First-principles data

ordered In0.5Al0.5Sb [Cm, No. 8] / LDA / lattice constant a 7.706 Å / lattice constant b 4.449 Å / lattice constant c 7.705 Å / density 5.137 g/cm³ / mean distance to the nearest neighbour 2.687 Å / mean distance from Sb to its 4 nearest neighbours 2.726 Å
LiBiO3 [R-3c], N substituting for O, 16.7% N / PBEsol / net spin moment of the cell 1 μB / largest spin moment on one atom 0.345 μB
Zr3Hf3CN5 [Cm, No. 8] / LDA / density of states within about 0.4 eV of the Fermi level 0.261 states/eV per atom
TlMgLi2 [Fm-3m, No. 225], (110) face, 4.7 Å film / PBE (remark: doubtful: it includes the strain energy of another functional's geometry) / surface energy 0.51 J/m²
ordered GaP0.8As0.2 [R3m, No. 160], (11-20) face, 7.8 Å film / PBEsol / electron affinity 4.21 eV
SnSeS [Imma, No. 74], (110) face, 8.1 Å film / HSE06@PBE / electron affinity 5.01 eV
Mo2WHf5N8 [Pm, No. 6] / PET-OMat-S (machine-learned potential) / transverse speed of sound in a polycrystal 3.854 km/s / elastic Debye temperature 568.5 K
CrSi2-type tantalum digermanide, (0001) face, 6.8 Å film / optB88-vdW / work function 4.50 eV
InAuTe2 [P3m1, No. 156] / MACE-MPA-0 (machine-learned potential) (remark: without LO-TO splitting) / top optical phonon 164 cm⁻¹
cubic cadmium fluoride, (110) face, 9.7 Å film / HSE06@PBE / electron affinity 4.29 eV [expt.: CdF2 (fluorite, Fm-3m): electron affinity = 4 eV (single crystal, photoemission yield)]
trigonal Se [P3221] / PBE+D3(BJ) / lattice constant a 4.066 Å / lattice constant c 5.131 Å [expt.: a = 4.364, c = 4.959 Å (trigonal A8, 298 K)]
GeSb2Se2Te2 [R3m, No. 160], atomically thin sheet, 1 layer / PBE+D2 (remark: doubtful) / electron affinity 5.28 eV
InTi2C MAX phase, neutral titanium-on-indium antisite defect (Ti_In), 32-atom cell, from the pure elements / PBEsol / defect formation energy 1.38 eV
BaGe5 [Imma, No. 74], arsenic on the germanium site (As_Ge) (site 1 of 3), 3.33% As / PBEsol / density of states within about 0.4 eV of the Fermi level 0.296 states/eV per atom
NiCoB2 [Pmn2_1, No. 31], (100) face, 8.9 Å film / RPBE / work function 5.13 eV
nickel trialuminide (NiAl3) [C2/m, No. 12], (010) face, 8.3 Å film / PBEsol / surface energy 1.31 J/m²